Calculations on CsIF8 in P4/nmm with DFT-r2SCAN yield an E_hull of 0.0 meV per atom, a cohesive energy (E_coh) of 2.71 eV atom⁻¹, a mass density of 4.29 g/cm^3 and a formation energy with SOC of -1.799 eV atom⁻¹.
Calculations on NiSnCl6 (nickel chlorostannate) in P-31c with r²SCAN+U+rVV10 yield an avg. spin mag. moment per Ni (own + induced) of 2 μ_B.
With DFT-r2SCAN, we obtain for Ti4Au2CN in P-3m1 a cell volume per atom of 13.6 Å³/atom.
With r²SCAN+rVV10, we obtain for LaY2Bi3 in Immm a nearest-neighbour bond length d(Y–Bi) of 3.15 Å and a nearest-neighbour bond length d(La–Bi) of 3.21 Å.
Calculations on La6Ag2Zn in P-3m1 with DFT-r2SCAN yield a bare plasma frequency ωpl of 3.03 eV, a root mean square (RMS) electron velocity on the Fermi surface of 3.42 ×10⁵ m/s, a λ × ρ0 of 19.7 ×10⁻¹⁶ Ω m², a minimum plasma frequency of 2.77 eV, a maximum plasma frequency of 3.16 eV and a ρλ along the most favorable axis of 18.1 ×10⁻¹⁶ Ω m².
Calculations on PtSe2O5 in C2/c with DFT-HSE06 yield a computed direct gap Eg^dir of 2.40 eV, a computed band gap including spin-orbit coupling of 2.33 eV and a computed smallest same-k valence-to-conduction gap with SOC of 2.33 eV.
Calculations on CaVP2O7 in P-1 with r²SCAN+U yield an electron effective mass mn* (density of states) of 0.55 m_e, an effective density of states in the conduction band at room temperature of 1e+19 cm⁻³, a spacing of the two lowest conduction bands in the spin channel of the CBM of 0.27 eV, a m*_DOS,h of 22 m_e, a VB effective density of states at room temperature of 2.7e+21 cm⁻³ and a separation of the two highest valence bands in the VBM spin channel of 0.00 eV.
With DFT-r2SCAN, we obtain for Sr2CaBN3 in P4/mmm an electron mass m* in the basal (ab) plane of 0.48 m_e and an electron effective mass along the c axis of 0.22 m_e.